First-principles data

SiH4/fluorinated m-HfO2(-111) (18.3 F nm⁻²), coverage 0.76 per nm², intact by ωB97M-V//r2SCAN+rVV10 (remark: not checked against measurements; the surface is metastable, as it has a lower form) -> adsorption energy, negative when adsorption is favourable -0.34 eV
atomic S adsorbed on α-cristobalite SiO2(101) with 2.4 OSiMe3 and 2.4 OH per nm², coverage 0.61 per nm² by rev-vdW-DF2//r2SCAN+rVV10 (remark: not checked against measurements; distant slab atoms move, so it may depend on the cell's size; one of several forms of this termination; at best metastable, as a reacted form is lower in r2SCAN+rVV10) -> adsorption energy, negative when adsorption is favourable -0.87 eV
trisilylamine adsorbed on Si(100)-(2×1), with one H on each dimer atom, coverage 0.85 per nm², intact by r2SCAN+rVV10 (remark: not checked against measurements) -> adsorption energy, negative when adsorption is favourable -0.42 eV
Co(EtCp)2 adsorbed on hydroxylated α-Al2O3(0001), with 15.3 bridging OH per nm², coverage 0.73 per nm², intact by rev-vdW-DF2//r2SCAN+rVV10 (remark: not checked against measurements) -> adsorption energy, negative when adsorption is favourable -0.86 eV
InMe3 adsorbed on Ge(100)-(2×1), with one OH and one H on each dimer, and every OH on the same side of the row, coverage 0.78 per nm², intact by HSE06-D3//r2SCAN+rVV10 (remark: not checked against measurements; at best metastable, as a reacted form is lower in r2SCAN+rVV10) -> adsorption energy, negative when adsorption is favourable -1.07 eV
HCl/Mo(110), clean surface, coverage 0.89 per nm², intact by rev-vdW-DF2 (remark: the same calculation in r2SCAN+rVV10 missed its lab check; at best metastable, as a reacted form is lower in r2SCAN+rVV10) -> adsorption energy, negative when adsorption is favourable -0.36 eV
HNMe2 adsorbed on bare β-Si3N4(0001), coverage 0.67 per nm², intact by r2SCAN+rVV10 (remark: not checked against measurements; the surface is metastable, as it has a lower form) -> adsorption energy, negative when adsorption is favourable -3.00 eV
SiMe2(NMe2)2 adsorbed on bare Ir(111), coverage 0.98 per nm², intact by rev-vdW-DF2 (remark: the same calculation in r2SCAN+rVV10 missed its lab check) -> adsorption energy, negative when adsorption is favourable -1.63 eV
GeH4 adsorbed on bare anatase TiO2(101), coverage 0.86 per nm², intact by HSE06-D3//r2SCAN+rVV10 (remark: not checked against measurements) -> adsorption energy, negative when adsorption is favourable -0.44 eV
EtCpH adsorbed on Al/Ir-terminated IrAl(110), EtCpH: 1-ethylcyclopentadiene by RPBE//rev-vdW-DF2 (remark: the same calculation in rev-vdW-DF2 missed its lab check) -> surface binding energy of the adsorbate, Eb (negative if bound) -0.59 eV, formation energy ΔEf with respect to gaseous CH4 and H2 7.35 eV
Me2NH on bare Cu(111), coverage 1.14 per nm², intact by r2SCAN+rVV10 (remark: this method missed its lab check) -> adsorption energy, negative when adsorption is favourable -1.06 eV
tricarbonyl(2,3-dimethylbutadiene)ruthenium adsorbed on Ru(0001), with a quarter layer of O in hcp hollows (2×2), coverage 0.99 per nm², intact by rev-vdW-DF2 (remark: not checked against measurements; at best metastable, as a reacted form is lower in r2SCAN+rVV10) -> adsorption energy, negative when adsorption is favourable -3.20 eV